Computed values

monoclinic ordered Cd0.5Zn0.5Te0.25S0.75 (space group Cm) was studied in PBEsol, where its bulk modulus K equals 61 GPa.
orthorhombic CsRb3AuBr3 (space group Amm2) was studied in PBEsol, where its ε(0) equals 5.8.
Within HISS, hexagonal RbBrF2 (space group P63/mmc) (-2% (0001) biaxial strain) is found to have a calculated band gap Eg of 5.42 eV.
CdY2Ag (space group Fm-3m) was studied in SCAN, where its calculated band gap Eg equals 0.00 eV.